First-principles data

- (001)-oriented ferroelectric PbZr0.5Ti0.5O3 film (P4mm) sandwiched between short-circuited iridium-terminated IrAl(001) electrodes, 17 cation planes thick, ending in PbO, ordered alloy, CsCl-type IrAl strained to fit the film, abrupt single-domain model, at the interface that the polarization points toward: r²SCAN+rVV10 (remark: not checked against measurements; the electrode is strained by up to 5.7%) number of contacts per unit area between film Pb and electrode Ir atoms 6.3 per nm², shortest contact distance between film Pb and electrode Ir atoms 2.63 Å, average length of interfacial contacts between Pb atoms of the film and Ir atoms of the electrode 2.63 Å